Computed values

B3LYP-D4/C-PCM run on first transition state in the aqueous cleavage of the B-N bond of B(OH)2-NHB(NH2)2 (a cluster model of boron nitride) by H3PO4, 3 further explicit waters, etchant at 1 mol/L, associative path; at this point: B-O forms finished: B–N distance to the leaving group = 1.476 angstrom, absolute value of the imaginary frequency = 207 1/cm, B-O distance (forming bond) = 1.924 angstrom, angle θ between the incipient bond and the bond to the leaving group (LG) = 100 °
B3LYP-D4/C-PCM run on second intermediate in the aqueous cleavage of the B-N bond of B(OH)2-NHSiH3 (a cluster model of SiBN) by F⁻, 3 further explicit waters, etchant at 1 mol/L, associative path; at this point: adduct finished: B–N distance to the leaving group = 1.640 angstrom, B–F distance to the incoming group = 1.435 angstrom, ∠(new ligand–central atom–leaving group) = 106 °
B3LYP-D4/C-PCM run on first transition state in the aqueous cleavage of the B-N bond of B(OH)2-NHB(NH2)2 (a cluster model of boron nitride) by HF with H3O⁺, 3 further explicit waters, etchant at 1 mol/L, its parts already together, associative path; at this point: B-F forms and H transfer finished: B–N distance to the leaving group = 1.471 angstrom, absolute value of the imaginary frequency = 258 1/cm, B-F distance (forming bond) = 1.860 angstrom, angle θ between the incipient bond and the bond to the leaving group (LG) = 104 °
PBE0-D3(BJ) run on gaseous B(NHMe)3 finished: central-atom-to-ligand B-N distance = 1.428 angstrom, partial charge on the central B from IAO population analysis = 0.40 e, q_Bader(B), central atom = 2.26 e
B3LYP-D4/C-PCM run on second transition state in the aqueous cleavage of the B-N bond of B(OH)2-NHB(NH2)2 (a cluster model of boron nitride) by HF2⁻, 3 further explicit waters, etchant at 1 mol/L, associative path; at this point: 2 H transfers finished: B–N distance to the leaving group = 1.535 angstrom, absolute value of the imaginary frequency = 166 1/cm
B3LYP-D4/C-PCM run on second transition state in the aqueous cleavage of the B-N bond of B(OH)2-NHBH2 (a cluster model of boron nitride) by HF with H3O⁺, 3 further explicit waters, etchant at 1 mol/L, its parts already together, associative path; at this point: H transfer finished: B–N distance to the leaving group = 1.505 angstrom, absolute value of the imaginary frequency = 552 1/cm
B3LYP-D4/C-PCM run on the first transition state in the aqueous cleavage of the B-N bond of B(OH)2-NHSiH3 (a cluster model of SiBN) by acid hydrolysis with H3O⁺, 3 further explicit waters, etchant at 1 mol/L, associative path; at this point: B-O forms finished: B–N distance to the leaving group = 1.559 angstrom, absolute value of the imaginary frequency = 129 1/cm, B-O distance (forming bond) = 2.218 angstrom, angle θ between the incipient bond and the bond to the leaving group (LG) = 90 °
ωB97X-D3(BJ) run on transition state of the gas-phase ligand exchange Mo(N(CH3)2)4 + BH3 → MoH(N(CH3)2)3 + BH2N(CH3)2, step 2 of the 2-step triplet mechanism finished: B-N bond distance (bond that forms during the reaction) = 1.47 angstrom, B-N Mayer bond order (bond formed by the reaction) = 1.04